At the r2SCAN level, LaIn2 in P6/mmm shows an electronic DOS in a window of about ±0.2 eV centered on the Fermi energy of 0.545 states/eV per atom and a mean Fermi velocity ⟨vF⟩ of 5.368 10⁵ m/s. According to LDA, W2MoGe2Si4 in Fmm2 (+4.5% [001]/[100] shear strain) has an electronic DOS in a window of about ±0.2 eV centered on the Fermi energy of 0.159 states/eV per atom. At the PBEsol level, Co2AuSn4 in R-3m (at 10 GPa) shows an electronic DOS in a window of about ±0.2 eV centered on the Fermi energy of 0.446 states/eV per atom. According to LDA, cobalt(II) telluride in P4/nmm has an electronic DOS in a window of about ±0.2 eV centered on the Fermi energy of 1.081 states/eV per atom and a mean Fermi velocity ⟨vF⟩ of 2.699 10⁵ m/s. At the MGGAC level, UCo4In in F-43m (remark: doubtful) shows an electronic DOS in a window of about ±0.2 eV centered on the Fermi energy of 0.933 states/eV per atom, a spin polarisation of the electronic states near the Fermi level of -34.57 % and a highest spin moment of any atom of 2.519 μB. At the PBEsol level, TaCo2 in Fd-3m (lattice fixed to that of PuCo2) shows an electronic DOS in a window of about ±0.2 eV centered on the Fermi energy of 1.548 states/eV per atom, a spin polarisation of the electronic states near the Fermi level of -30.10 % and a highest spin moment of any atom of 0.510 μB. According to r2SCAN, Ta4Nb3W in P4/mmm has an electronic DOS in a window of about ±0.2 eV centered on the Fermi energy of 1.222 states/eV per atom. According to r2SCAN+SOC, Ti2Sn in P6_3/mmc (+1.2% isotropic strain within the (10-10) plane) has an electronic DOS in a window of about ±0.2 eV centered on the Fermi energy of 0.503 states/eV per atom, a ΔE vs. the undeformed cell of 3.773 meV/atom and an average in-plane stress (σxx + σyy)/2 (tensile > 0) of 2.739 GPa. At the r2SCAN level, VAg6In in P4/mmm (remark: not the ground state) shows an electronic DOS in a window of about ±0.2 eV centered on the Fermi energy of 0.393 states/eV per atom, a spin polarisation of the electronic states near the Fermi level of 15.94 %, an isotropic shear modulus μ (Hill approximation) of 25.90 GPa, an aggregate Young's modulus Y (VRH) of 71.32 GPa, an elastic stiffness c11 of 116.5 GPa and an elastic stiffness c12 of 83.41 GPa. At the MS0 level, B2 nitinol in Pm-3m shows an electronic DOS in a window of about ±0.2 eV centered on the Fermi energy of 1.155 states/eV per atom and a mean Fermi velocity ⟨vF⟩ of 3.692 10⁵ m/s. According to SOGGA, CoSc2O in R-3m (-3% uniaxial strain along [0001], other dimensions held) has an electronic DOS in a window of about ±0.2 eV centered on the Fermi energy of 0.633 states/eV per atom, a mean Fermi velocity ⟨vF⟩ of 3.434 10⁵ m/s, a ΔE vs. the undeformed cell of 10.04 meV/atom and an applied uniaxial stress (σ > 0 for tension) of -8.324 GPa. At the r2SCAN level, Ni2AlB2 in Cmmm shows an electronic DOS in a window of about ±0.2 eV centered on the Fermi energy of 0.231 states/eV per atom. At the PBEsol level, CoIr2Ge4 in C2/m shows an electronic DOS in a window of about ±0.2 eV centered on the Fermi energy of 0.393 states/eV per atom, a spin polarisation of the electronic states near the Fermi level of -10.11 % and a highest spin moment of any atom of 0.412 μB. According to rev-vdW-DF2, Ti3S5Se in R3 has an electronic DOS in a window of about ±0.2 eV centered on the Fermi energy of 0.205 states/eV per atom. According to SCAN, WMoP2Sb2 in Cm (+2.4% biaxial strain in the (001) plane) has an electronic DOS in a window of about ±0.2 eV centered on the Fermi energy of 0.214 states/eV per atom. At the HSE06 level, Mg4Pt2PdCu in R-3m shows an electronic DOS in a window of about ±0.2 eV centered on the Fermi energy of 0.274 states/eV per atom.